We ran r²SCAN on Pb_C in C1 N4 Si2 (Aea2) and found that its nearest-neighbour Pb–N distance, charge state -2 is 2.04 Å, its Δr(Pb) from the lattice site, q = -2 is 0.86 Å, its nearest-neighbour Pb–N distance, charge state -3 is 2.07 Å and its Δr(Pb) from the lattice site, q = -3 is 0.95 Å.